Calculated properties

* Ca2LaYMg4Si4 (space group C2/m): SOGGA11 (remark: doubtful: it includes the strain energy of another functional's geometry) enthalpy of formation -0.45 eV/atom
* In4B3P7 (space group Imm2): PET-MAD-S 1.6 (machine-learned potential) enthalpy of formation -0.11 eV/atom
* Cu2CdO4 (space group I4_1/a): r²SCAN enthalpy of formation -0.88 eV/atom
* BaSeP2O8 (space group C2/m): MS0 enthalpy of formation -2.16 eV/atom
* KRb5Cu2Br4 (space group C2/m): HSE enthalpy of formation -1.12 eV/atom
* MgLa2SiSe6 (space group R-3): vdW-DF-cx (remark: doubtful: it includes the strain energy of another functional's geometry) enthalpy of formation -1.33 eV/atom
* MgWMn2B4 (space group Pmmm): HSE enthalpy of formation 0.18 eV/atom
* C6H12Bi2O8 (space group P-1): rVV10 enthalpy of formation -0.57 eV/atom
* RhCu7 (space group Fm-3m): LDA enthalpy of formation 0.02 eV/atom
* ZrPdCuIn (space group F-43m): r²SCAN enthalpy of formation -0.54 eV/atom
* Nb5CrN6 (space group C2/m): GGA-PBEsol (remark: not the ground state) enthalpy of formation -1.05 eV/atom
* InNiSb (space group F-43m): HSE enthalpy of formation -0.25 eV/atom
* As2O2Se (space group I4/mmm): r²SCAN (remark: doubtful) enthalpy of formation -0.45 eV/atom
* MgCd7SeTe7 (space group Pmm2): SevenNet-0 (machine-learned potential) enthalpy of formation -0.56 eV/atom
* Fe2CuCo2NiGa2 (space group P-4m2): vdW-DF-cx (remark: doubtful: it includes the strain energy of another functional's geometry) enthalpy of formation -0.10 eV/atom
* As2S2Te (space group I4/mmm): GGA-PBEsol enthalpy of formation 0.18 eV/atom
* HfPt2S6 (space group P-31m): MACE-MPA-0+D3(BJ) (machine-learned potential) enthalpy of formation -0.75 eV/atom
* TiSe (space group P6_3/mmc): r²SCAN enthalpy of formation -1.22 eV/atom [experimental value: TiSe (phase not stated): formation enthalpy -222 kJ/mol, or -1.15 eV/atom (298.15 K, provisional value, uncertainty 42 kJ/mol, phase homogeneity range uncertain, calorimetry)]
* ZrPo (space group P6_3/mmc): r²SCAN enthalpy of formation -0.36 eV/atom
* Ag5InF8 (space group C2/m): SOGGA (remark: doubtful: it includes the strain energy of another functional's geometry) enthalpy of formation -1.26 eV/atom
* Ru4Ni2Pd3 (space group Immm): MACE-MPA-0 (machine-learned potential) enthalpy of formation 0.17 eV/atom
* Ag5Cu3 (space group Amm2): GGA-PBEsol enthalpy of formation 0.06 eV/atom
* Ca2NbO4 (space group I4/mmm): SCAN+rVV10 enthalpy of formation -3.10 eV/atom
* TaGeAs (space group P4/nmm): LDA (remark: doubtful: it includes the strain energy of another functional's geometry) enthalpy of formation -0.40 eV/atom